DFT results

Formula & Theory & Remark & ΔE_f [CH4(g)/H2(g) reference] [eV] \\
\hline
CH3CHCHC adsorbed on Si-terminated NbSi2(10-12) & RPBE//rev-vdW-DF2 & the same calculation in rev-vdW-DF2 missed its lab check & 4.38 \\